First-principles data

crystal, space group, functional, remark, theoretical band gap Eg [eV], experiment
TiHfO4, Cmmm, DFT-r2SCAN, -, 2.54, "TiHfO4 (orthorhombic, Pbcn): optical gap = 3.42 eV (film, annealed, indirect allowed transition, XPS Hf:Ti 0.38:0.62, optical absorption)"
CsPr3CTe3, P63/m, DFT-HSE06, 4f levels left out, 0.21, -